1. PZT 50/50 (I4mm, no. 107): r²SCAN+rVV10 ΔE_f -2.68 eV per atom